Sc3Si2 (P4/mbm); HSE06 hybrid DFT; N(E) within ~0.4 eV of E$_F$ 0.614 states/eV per atom
tetragonal Ti$_3$Co$_5$B$_2$ (P4/mbm), neutral Co$_\text{B}$, pure-element reservoirs, 40-atom supercell; optPBE-vdW (remark: doubtful: it includes the strain energy of another functional's geometry); E$_{form}$ 1.89 eV
trigonal PtSeTe (P$\bar{3}$m1), nanosheet, 1-layer-thick film; rev-vdW-DF2; E$_{vac}$ − E$_F$ 5.13 eV
corundum-type vanadium sesquioxide; r2SCAN meta-GGA; N(E) within ~0.4 eV of E$_F$ 0.483 states/eV per atom; near-E$_F$ spin polarization 99.28 %; largest on-site spin moment 1.903 μ_B [observed: ordered moment 1.2 μB (for V)]
tetragonal zinc gallate (ZnGa$_2$O$_4$) (I4$_1$/amd), Pd$_\text{Ga}$, 1 of 8 replaced; r2SCAN meta-GGA; lattice constant a 5.964 Å; lattice constant c 8.308 Å; doped-site bond distance d$_{avg}$, averaged over the 6 nearest neighbours 2.093 Å; atomic volume change ΔΩ/Ω$_0$ 1.577 %
orthorhombic La$_6$In$_2$GaGe (F222); r2SCAN meta-GGA; volume 30.2 Å³/atom
Li4OsH6 (R-3c), neutral Os-on-Li antisite (6-fold site), 44-atom cell; DFT-LDA (remark: doubtful: the moment doesn't fit the electron count, so bands are partly filled on this k-mesh); total magnetic moment per cell 0.897 μ_B; largest on-site spin moment 0.419 μ_B
(100)-oriented orthorhombic LiFeO$_3$ surface (Pnna), t$_{film}$ = 4.8 Å; DFT (PBEsol) (remark: not the ground state); E$_{vac}$ − E$_F$ 6.35 eV
LaNiO3 (R-3c), Ca substituting for Ni, 1 in 8; r2SCAN meta-GGA; lattice constant a 5.526 Å; lattice constant c 13.18 Å; doped-site bond distance d$_{avg}$, averaged over the 6 nearest neighbours 2.149 Å; atomic volume change ΔΩ/Ω$_0$ 3.191 %
In3GaAl4As8 (Pm), B substituting for Al (site 2 of 4), 6.25% B; HSE06 hybrid DFT; calculated largest gap near E$_F$ 1.445 eV; calculated highest occupied to lowest unoccupied eigenvalue gap 1.445 eV
ScInN2 (P3m1); DFT (PBEsol); elastic stiffness c13 114.9 GPa; elastic stiffness c33 112.8 GPa; elastic stiffness c44 60.45 GPa; Poisson's ratio (Hill) 0.352; longitudinal sound velocity v$_l$ (polycrystalline) 5.866 km s⁻¹; polycrystalline transverse sound velocity 2.801 km s⁻¹
(10$\bar{1}$0)-oriented trigonal Ti$_2$Rh$_3$Cu surface (P$\bar{3}$m1), t$_{film}$ = 11.1 Å; rev-vdW-DF2 (remark: doubtful: it includes the strain energy of another functional's geometry); surface formation energy 2.53 J/m^2
(010)-oriented monoclinic ordered AlAs$_{0.6}$Sb$_{0.4}$ surface (Cm), t$_{film}$ = 6.2 Å; r2SCAN meta-GGA; conduction band minimum below the vacuum level 4.95 eV
trigonal La$_3$Co$_2$In$_4$ (P3), Zn$_\text{In}$ (next to 3 In and 6 La), 1 of 12 replaced; DFT-LDA (remark: doubtful: it includes the strain energy of another functional's geometry); substitution energy 0.24 eV
tetragonal Mg$_2$LaPt$_2$ (P4/mmm), neutral La$_\text{Mg}$, simulation box of 30 atoms; HSE06 hybrid DFT; N(E) within ~0.4 eV of E$_F$ 0.472 states/eV per atom
chalcopyrite copper gallium telluride, Ge$_\text{Ga}$, 1 of 8 replaced; HSE06 hybrid DFT; calculated largest gap near E$_F$ 0.258 eV; calculated highest occupied to lowest unoccupied eigenvalue gap 0.000 eV [observed: CuGaTe2 (I-42d): band gap 1.24 eV (300 K, p-type)]